Simulation summary

Compound & Space group & Functional & Result & expt. \\
\hline
In2GaSb3 & I-4m2 & PET-OMat-S (machine-learned potential) & elastic tensor component C44 26.53 GPa; Poisson's ratio (Voigt–Reuss–Hill average) 0.277; Vickers hardness (empirical model) 2.932 GPa; polycrystalline longitudinal sound velocity 3.429 km s⁻¹; speed of sound (shear waves, polycrystal) 1.903 km s⁻¹; θD from the mean sound velocity 194.2 K & - \\
rhombohedral In4Al3P7 & R3m, No. 160 & PET-MAD-S 1.6 (machine-learned potential) & elastic tensor component C44 32.19 GPa; Poisson's ratio (Voigt–Reuss–Hill average) 0.281; Vickers hardness (empirical model) 5.488 GPa; polycrystalline longitudinal sound velocity 5.576 km s⁻¹; speed of sound (shear waves, polycrystal) 3.079 km s⁻¹; θD from the mean sound velocity 357.0 K & - \\
rhombohedral TiSi3C4 & R3m, No. 160 & PET-OMAD-S+D3(BJ) (machine-learned potential) & elastic tensor component C44 40.64 GPa; Poisson's ratio (Voigt–Reuss–Hill average) 0.307 & - \\
In2AlSb3 & I-4m2 & MACE-MPA-0 (machine-learned potential) & elastic tensor component C44 26.82 GPa; Poisson's ratio (Voigt–Reuss–Hill average) 0.308; Vickers hardness (empirical model) 2.894 GPa; polycrystalline longitudinal sound velocity 3.687 km s⁻¹; speed of sound (shear waves, polycrystal) 1.941 km s⁻¹; θD from the mean sound velocity 199.8 K & - \\
hexagonal close-packed zinc & - & PET-OMAD-S (machine-learned potential) & elastic tensor component C44 25.39 GPa; Poisson's ratio (Voigt–Reuss–Hill average) 0.415; polycrystalline longitudinal sound velocity 3.838 km s⁻¹; speed of sound (shear waves, polycrystal) 1.462 km s⁻¹; θD from the mean sound velocity 204.8 K & C44 38.3 GPa (hcp), Poisson's ratio 0.249 (isotropic), longitudinal speed of sound 4187 m/s (293 K), transverse speed of sound 2.44 km/s (298 K), Debye temperature 310 K (hexagonal, approximate) \\
rhombohedral VNi2AlO6 & R3, No. 146 & MACE-MPA-0 (machine-learned potential) & elastic tensor component C44 77.56 GPa; Poisson's ratio (Voigt–Reuss–Hill average) 0.313; polycrystalline longitudinal sound velocity 7.783 km s⁻¹; speed of sound (shear waves, polycrystal) 4.058 km s⁻¹; θD from the mean sound velocity 634.9 K & - \\
cubic TaRu3 & Pm-3m, No. 221 & r2SCAN & elastic tensor component C44 181.0 GPa; Poisson's ratio (Voigt–Reuss–Hill average) 0.300; polycrystalline longitudinal sound velocity 5.860 km s⁻¹; speed of sound (shear waves, polycrystal) 3.133 km s⁻¹; θD from the mean sound velocity 426.2 K & - \\
trigonal HfWC & P3m1, No. 156 & PET-OMat-S (machine-learned potential) & elastic tensor component C44 91.58 GPa; Poisson's ratio (Voigt–Reuss–Hill average) 0.296; polycrystalline longitudinal sound velocity 4.940 km s⁻¹; speed of sound (shear waves, polycrystal) 2.658 km s⁻¹; θD from the mean sound velocity 365.3 K & - \\